When SrNb2O6 [P-31m] (-0.8% biaxial strain in the (0001) plane) is calculated with HSE06, the lattice strain Δd/d_0 of the (0001) planes is 0.805 %.

We ran PET-OMat-S+D3(BJ) (machine-learned potential) on AgZnCdTlS4 [Ama2] and found that its Voigt–Reuss–Hill shear modulus is 16.41 GPa, its Young's modulus (Voigt–Reuss–Hill average) is 44.98 GPa, its highest Γ-point phonon frequency of the simulation cell is 303.4 cm-1, its energy difference ΔE with respect to the I-4 ordered configuration is 11.38 meV per atom, its Poisson's ratio (Voigt–Reuss–Hill average) is 0.371 and its speed of sound (longitudinal, polycrystalline) is 3.839 km s⁻¹.

We ran EAM (force field) on Co3Ag2Cu2 [I4mm, #107] and found that its Voigt–Reuss–Hill shear modulus is 42.03 GPa, its Young's modulus (Voigt–Reuss–Hill average) is 114.1 GPa, its stiffness matrix element C11 is 197.9 GPa, its stiffness matrix element C12 is 77.99 GPa, its stiffness matrix element C13 is 121.5 GPa and its stiffness matrix element C33 is 158.2 GPa.

We ran r²SCAN on Zr2GeC MAX phase [P63/mmc] and found that its compression modulus is 152 GPa.

When Y2Pt3PdCd2 [P3m1, #156] is calculated with PET-OMAD-S (machine-learned potential), the lowest zone-centre optic mode frequency (negative when imaginary) is 53.20 cm-1.

We ran r²SCAN on Sr6Pt2Au [P-31m, #162] ((0001)-plane biaxial strain: -1.2%) and found that its cell volume per atom is 38.5 Å^3/atom.

When ordered Hf0.75Zr0.25O2 [P-4m2, #115] ((110)-plane biaxial strain: -3%) is calculated with PBEsol (remark: doubtful), the static dielectric constant κ is 33.0.

When TaPt [Pm-3m, #221] is calculated with SCAN, the near-Fermi-level density of states (DOS, window half-width ≈ 0.2 eV) is 1.234 states/eV per atom and the average band velocity magnitude at E_F is 5.023 10⁵ m/s.

We ran LDA on NbMnAl [P63/mmc] and found that its stiffness matrix element C13 is 94.50 GPa, its stiffness matrix element C33 is 322.8 GPa, its stiffness matrix element C44 is 46.82 GPa, its maximum site-projected spin moment is 2.050 μ_B, its magneto-crystalline anisotropy energy per atom (positive values indicate an easy axis) is 0.031 meV per atom and its uniaxial magnetocrystalline anisotropy constant K_u (positive for easy axis) is 0.346 MJ/m³.

When Ag2CdSnSe2Te2 [Aem2, #39] is calculated with OFR2 (remark: doubtful: it includes the strain energy of another functional's geometry), the energy difference ΔE with respect to the Fmm2 ordered configuration is 55.85 meV per atom.

We ran HSE06+D3(BJ) on C2H8N4O3 [P2_1/c, #14] (P = 1 GPa) and found that its electron effective mass is 2.91 mₑ.

When Pt2RhCo4Ni [P4/mmm] is calculated with r²SCAN, the lowest zone-centre optic mode frequency (negative when imaginary) is 86.57 cm-1.

When Ag2CdGeTe4 [I-42m, #121] is calculated with HSE06, the theoretical band gap is 0.53 eV.

We ran optB88-vdW on Lu5BiSe4 [Immm, #71] and found that its near-Fermi-level density of states (DOS, window half-width ≈ 0.2 eV) is 0.436 states/eV per atom.

When anti-ThCr2Si2-type Gd2BiO2 ((001)-plane biaxial strain: +2%) is calculated with HSE06, the near-Fermi-level density of states (DOS, window half-width ≈ 0.2 eV) is 0.112 states/eV per atom, the spin polarization P close to the Fermi level is -1.83 %, the maximum site-projected spin moment is 6.938 μ_B, the strain energy is 9.095 meV per atom and the average in-plane stress (tensile positive) is 3.348 GPa.

When Cd2PtO4 [Cmmm, #65] is calculated with PBE0-1/3 (remark: doubtful), the theoretical band gap is 3.51 eV.